DFT results

Q: What does HSE give for InScAg2Br6 [R3]?
A: The theoretical smallest direct gap is 3.252 eV.